Simulation summary

ZrS₂ (zirconium(IV) sulfide), two-dimensional structure | GFN1-xTB (tight binding) | in-plane ⟨Y2D⟩ 46.36 N/m
GeSe (germanium monoselenide), two-dimensional structure, uniaxial Δa/a0 = +1.5%, with a the shortest lattice vector | LDA | valence band maximum below the vacuum level 4.50 eV